First-principles data

At the r²SCAN+rVV10 level, the (321) surface of La4Pb3 (space group I-43d) shows an E$_{surf}$ of 1.06 J/m^2. According to r2SCAN, the (113) surface of AlZn$_{2}$Hf (space group P4/mmm, no. 123) has an E$_{surf}$ of 1.96 J/m^2. According to r2SCAN, the (0001) surface of Ga$_{3}$Ti$_{2}$Zr$_{3}$ (space group P6$_{3}$/mcm, no. 193) has an E$_{surf}$ of 1.83 J/m^2. At the r2SCAN level, the (041) surface of Cu$_{2}$Zr$_{2}$Si$_{3}$ (space group Cmcm, no. 63) shows an E$_{surf}$ of 1.59 J/m^2. At the r2SCAN level, the (001) surface of beta′-MoO$_{3}$ (space group P2$_{1}$/c, no. 14) shows an E$_{surf}$ of 0.29 J/m^2. According to r2SCAN, the (110) surface of Ti$_{5}$O (space group C2/c, no. 15) has an E$_{surf}$ of 2.26 J/m^2. According to r2SCAN, the (21-30) surface of Al$_{3}$PtNb$_{2}$ (space group P6$_{3}$/mmc, no. 194) has an E$_{surf}$ of 2.25 J/m^2. At the r2SCAN level, the (210) surface of GdNaCs$_{2}$I$_{6}$ (space group Fm-3m, no. 225) shows an E$_{surf}$ of 0.16 J/m^2. At the r2SCAN level, the (201) surface of Zr$_{2}$HfN$_{2}$ (space group C2/m, no. 12) shows an E$_{surf}$ of 2.04 J/m^2. At the r²SCAN+rVV10 level, the (110) surface of HgMgSi$_{2}$P$_{4}$ (space group I-4, no. 82) shows an E$_{surf}$ of 0.95 J/m^2. At the LDA level, the (100) surface of CsCl-type PdHf shows an E$_{surf}$ of 2.09 J/m^2. According to PBEsol, the (211) surface of Hf2Al (space group I4/mcm) has an E$_{surf}$ of 1.95 J/m^2. At the r2SCAN level, the (30-1) surface of InBi$_{3}$S$_{6}$ (space group P2$_{1}$/m, no. 11) (remark: may be polar) shows an E$_{surf}$ of 0.26 J/m^2. According to r2SCAN, the (201) surface of RhSc$_{16}$Ca$_{7}$Se$_{32}$ (space group P-1, no. 2) has an E$_{surf}$ of 0.41 J/m^2. According to r2SCAN, the (10-1) surface of NiLa$_{2}$ (space group C2/m, no. 12) has an E$_{surf}$ of 0.63 J/m^2. According to r2SCAN, the (132) surface of La$_{2}$Sr$_{2}$O$_{5}$ (space group Cmcm, no. 63) has an E$_{surf}$ of 0.81 J/m^2. According to r²SCAN+rVV10, the (10-14) surface of SnBi$_{4}$S$_{7}$ (space group P-3m1, no. 164) has an E$_{surf}$ of 0.36 J/m^2. At the r2SCAN level, the (30-32) surface of Zr$_{5}$Tm (space group P-62m, no. 189) shows an E$_{surf}$ of 1.81 J/m^2. According to r2SCAN, the (01-15) surface of Sc$_{4}$GeS$_{2}$ (space group R-3m, no. 166) has an E$_{surf}$ of 0.71 J/m^2. At the r²SCAN+rVV10 level, the (103) surface of MgCu$_{2}$SiTe$_{4}$ (space group I-42m, no. 121) shows an E$_{surf}$ of 0.55 J/m^2. At the r2SCAN level, the (211) surface of Sn$_{2}$Ni$_{2}$Th (space group P4/nmm, no. 129) (non-spin-polarized) shows an E$_{surf}$ of 1.34 J/m^2. At the r²SCAN+rVV10 level, the (010) surface of Hg7In32IrSe24 (space group P1) shows an E$_{surf}$ of 0.42 J/m^2. According to r2SCAN, the (001) surface of NbInO$_{4}$ (space group C2/m, no. 12) has an E$_{surf}$ of 0.66 J/m^2. At the PBEsol level, the (001) surface of Ir$_{2}$Nb$_{2}$Pr (space group I4/mmm, no. 139) shows an E$_{surf}$ of 1.78 J/m^2. According to r2SCAN, the (001) surface of Co$_{5}$Fe$_{2}$Ti (space group Pbam, no. 55) has an E$_{surf}$ of 2.48 J/m^2. At the r²SCAN+rVV10 level, the (001) surface of CuBiO$_{2}$ (space group P2$_{1}$/m, no. 11) shows an E$_{surf}$ of 0.34 J/m^2. At the r²SCAN+U level, the (20-1) surface of Ni15PdSi8O32 (space group C2/m) shows an E$_{surf}$ of 1.91 J/m^2. At the r2SCAN level, the (131) surface of TiGeSi (space group Cmcm, no. 63) shows an E$_{surf}$ of 1.22 J/m^2. At the r2SCAN level, the (110) surface of Mn$_{5}$SiB$_{2}$ (space group I4/mcm, no. 140) shows an E$_{surf}$ of 2.42 J/m^2. According to r2SCAN, the (101) surface of Cr$_{5}$B$_{3}$ (space group I4/mcm, no. 140) (non-spin-polarized) has an E$_{surf}$ of 3.80 J/m^2. According to r²SCAN+rVV10, the (311) surface of Cr$_{3}$Ta$_{3}$N (space group Fd-3m, no. 227) has an E$_{surf}$ of 3.44 J/m^2. According to r²SCAN+rVV10, the (130) surface of BaK$_{4}$I$_{6}$ (space group Cmcm, no. 63) has an E$_{surf}$ of 0.21 J/m^2.